* MgLaCu2, (10-10) film, about 8 Å thick, with Ag for the outermost Cu: DFT-PBEsol E_vac − EF 3.37 eV
* CrIr3 (P63/mmc), (0001) surface, 8.5 Å film: DFT (LDA) E_vac − EF 5.72 eV
* IrPt, (001) film, about 8 Å thick, with Co for the outermost Ir: DFT (LDA) E_vac − EF 5.17 eV
* BaIr₄Si₄ (001) surface (I4/m), 8.2 Å thick film: DFT-PBEsol E_vac − EF 4.52 eV
* Cu₂Ir₃ (101̄1) surface (R3̄m), 4.6 Å thick film: BLYP (remark: doubtful: the cells may differ in a second way, such as a distortion that only some of them made, so their differences needn't come from the stated change) E_vac − EF 4.63 eV
* Hf₂Se₂Te₄Ti (C2/m), free-standing 2D crystal, 2-layer stack: HSE06+D3(BJ) E_vac − EF 4.92 eV
* AuGeHf₄N₂ (112̄0) surface (P6̄m2), 8.0 Å thick film: N12 E_vac − EF 3.23 eV
* Al (aluminium) (R3̄m), (112̄0) face, 11.4 Å thick film: DFT-PBEsol E_vac − EF 4.17 eV [expt.: Al (Fm-3m): work function 4.25 eV]
* Pd₄SnY₂ (101̄1) surface (R3̄m), 7.7 Å thick film: DFT-PBEsol E_vac − EF 3.29 eV
* P₂Ru₂Sc (100) surface (I4/mmm), 6.0 Å thick film: optB86b-vdW E_vac − EF 4.66 eV
* CaLa₂Mg (110) surface (P4/mmm), 14.1 Å thick film: DFT-r2SCAN E_vac − EF 2.85 eV
* BBa₂Ge₂Ir₂ (010) surface (C2/m), 10.7 Å thick film: HSE12s E_vac − EF 3.47 eV
* C₂WY (110) surface (Pnma), 4.3 Å thick film: DFT-r2SCAN E_vac − EF 3.65 eV
* Sn₂Sr₅, film with its surfaces parallel to the (001) planes, roughly 8 Å in thickness, outermost Sn sites occupied by Al: DFT-PBEsol E_vac − EF 2.90 eV
* Fe10Si, (100) film, about 10 Å thick, with Ni for the outermost Fe: optPBE-vdW E_vac − EF 4.65 eV
* SeTa₂Te₂, free-standing 2D crystal: DFT-HSE06 E_vac − EF 4.85 eV